Q: What does r2SCAN+rVV10 give for a surface Ru atom (bonded to 6 Al and 4 Ru, and to I of the adsorbate; 0.1 Å above the adsorbate-free surface's top heavy atom; one of 2 alike) beside reacted HI (split into I (on Ru) and H (on Ru)) on bare (110) face of RuAl (θ = 1.00 nm⁻²) (remark: other products may be lower)?
A: The shortest Ru–Al bond length is 2.56 angstrom, the length of the longest ruthenium–aluminum bond is 2.65 angstrom, the shortest Ru–Ru bond length is 2.95 angstrom, the max. Ru-Ru bond distance is 3.04 angstrom and the substrate–adsorbate bond distance d(Ru–I) is 2.70 angstrom.